formula  symmetry  method  remark  result
BiRhHo  Pnma  PBE  4f moments left out  magnetic moment per atom 0.00 μ_B/atom
Ag2BaP4  Fddd  r²SCAN  -  G-modulus 9 GPa; modulus of elasticity in tension 26 GPa